Computed values

[r2SCAN + transition-state theory with r2SCAN vibrations] WSi2 (I4/mmm), stoichiometric crystal (remark: this method missed its lab check on diffusion in compounds; may not be converged with the cell's size; a lower path may exist): Ea of Si net-transport diffusivity (not tracer) at 300 °C, ∥ c = 3.30 eV, log₁₀ of the c-axis Si diffusivity for net mass transport (not the tracer diffusivity) in cm²/s at 100 °C = -45.4, log₁₀ of the c-axis Si diffusivity for net mass transport (not the tracer diffusivity) in cm²/s at 300 °C = -29.8, log₁₀ of the c-axis Si diffusivity for net mass transport (not the tracer diffusivity) in cm²/s at 400 °C = -25.5, pre-exponential factor of the net-transport (non-tracer) diffusion coefficient of Si along the c axis = 0.2 cm²/s, ΔV* for Si diffusion ∥ c (net transport, not tracer) = 1.13 atomic volumes